Q: What does DFT (r2SCAN) give for an H atom (neighbours In at 1.90 Å (which has 5 O), In at 1.97 Å (3 O); nearest O at 2.65 and 2.88 Å) at an O vacancy holding one H (charge 0; as H on metal; the missing O was bonded to 2 In and 1 Zn; nearest metals In at 1.6 Å, Zn at 2.4 Å, In at 2.4 Å, Ga at 3.0 Å and In at 3.7 Å) in a-InGaZnO₄ (low density, 4.75 g/cc) (remark: not checked against measurements; a learned potential made the glass; it may ionize in a larger cell; this form is never the stable one in HSE06)?
A: The one-third of the trace of the ¹H hyperfine tensor is 189 MHz, the A_min(¹H) (hyperfine principal value of smallest magnitude) is 184 MHz, the principal hyperfine parameter A_ii of ¹H (second largest in magnitude) is 185 MHz and the largest-magnitude eigenvalue of the ¹H hyperfine matrix is 200 MHz.